Calculated properties

## monoclinic Cu$_2$NS$_8$Sb (#5)
r2SCAN+D3(BJ) results
ρ$_{calc}$: 3.100 g/cm3
mean nearest-neighbor separation: 2.047 Å
lattice parameter along the a axis: 12.30 Å
b-axis lattice constant: 8.702 Å
c-axis lattice parameter: 5.405 Å
conventional unit-cell parameter β: 106.0 deg

## Ni3Zn (Pm-3m)
r2SCAN results
ρ$_{calc}$: 9.097 g/cm3
mean nearest-neighbor separation: 2.498 Å
lattice parameter along the a axis: 3.532 Å
average Zn-site bond length (12 nearest neighbors): 2.498 Å

## NiAl (P63/mmc)
r2SCAN results
ρ$_{calc}$: 5.151 g/cm3
mean nearest-neighbor separation: 2.412 Å
lattice parameter along the a axis: 3.575 Å
c-axis lattice parameter: 4.990 Å
average Al-site bond length (6 nearest neighbors): 2.412 Å
experiment: NiAl (B2, Pm-3m): density 5.9 g/cm³

## orthorhombic Cd$_2$CsCu$_2$KS$_4$ (#35)
HSE06 results
ρ$_{calc}$: 4.034 g/cm3
mean nearest-neighbor separation: 2.497 Å
lattice parameter along the a axis: 6.678 Å
b-axis lattice constant: 14.17 Å
c-axis lattice parameter: 5.675 Å
average nearest-neighbor distance around Cs (CN = 18): 3.979 Å